{"formula": "amorphous SiO2 surface bearing 4.1 OH groups per nm²", "case": "reaction [C2H3O2]* + Ru(tmm)(CO)3 → [C2H3O2]Ru(tmm)(CO)2* + CO (Ru(tmm)(CO)3 = tricarbonyl(trimethylenemethane)ruthenium) at a full inhibitor layer of acetic acid (bound by AcOH + OH* → C2H3O2* + H2O; 3.4 per nm²), less one molecule per cell,, surface cell area 1.45 nm²", "xc": "ωB97M-V//r2SCAN+rVV10", "remark": "not checked against measurements; an unconfirmed saddle; one patch of a glass that a learned potential made; the slab has a lower form", "E_TS relative to the separated reactants [eV]": 1.12, "activation barrier from the adsorbed state [eV]": 1.82}
{"formula": "bare tungsten(110)", "case": "reaction Hf(NMe2)4 → Hf(NMe2)3* + NMe2* (Hf(NMe2)4 = tetrakis(dimethylamido)hafnium) at a full inhibitor layer of butylphosphonic acid (bound by BuPO3H2 → PC4H10O3* + ½ H2; 5.4 per nm²), surface cell area 1.48 nm²", "xc": "optB88-vdW//r2SCAN+rVV10", "remark": "not checked against measurements; a structure isn't fully relaxed; a surface atom is drawn up, over an unknown barrier; from a constrained structure, not a true saddle; its electronic state is in doubt; the inhibitors move aside, over an unknown barrier", "E_TS relative to the separated reactants [eV]": 10.54, "activation barrier from the adsorbed state [eV]": 11.52, "transition-state destabilization by the inhibitor (positive if raised), inhibited minus uninhibited surface at their respective best sites [eV]": 13.51}
{"formula": "bare ruthenium(0001)", "case": "reaction [C2H3O2]* + Hf(OtBu)4 → OtBu* + [C2H3O2]Hf(OtBu)3* (Hf(OtBu)4 = tetrakis(tert-butoxo)hafnium) at a full inhibitor layer of acetic acid (bound by AcOH → C2H3O2* + ½ H2; 7.6 per nm²), less one molecule per cell,, surface cell area 1.57 nm²", "xc": "optB88-vdW//r2SCAN+rVV10", "remark": "not checked against measurements; from a constrained structure, not a true saddle; its electronic state is in doubt", "E_TS relative to the separated reactants [eV]": 3.78, "activation barrier from the adsorbed state [eV]": 4.79}
{"formula": "amorphous Si3N4 surface with 4.3 NH2 nm⁻² and 4.3 NH nm⁻²", "case": "reaction N-H* + Hf(OtBu)4 → N-Hf(OtBu)3* + tBuOH (Hf(OtBu)4 = tetrakis(tert-butoxo)hafnium) at a full inhibitor layer of acetic acid (bound by AcOH + NH2* → C2H3O2* + NH3; 4.3 per nm²), less one molecule per cell,, surface cell area 1.16 nm²", "xc": "rev-vdW-DF2//r2SCAN+rVV10", "remark": "not checked against measurements; its edge-sharing tetrahedra may be unusually reactive; one patch of a glass that a learned potential made; the slab has a lower form", "E_TS relative to the separated reactants [eV]": 1.25, "transition-state destabilization by the inhibitor (positive if raised), inhibited minus uninhibited surface at their respective best sites [eV]": 1.90, "ΔE, separated reactants → adsorbed products [eV]": 1.19, "E(separated products) − E(separated reactants) [eV]": 0.87}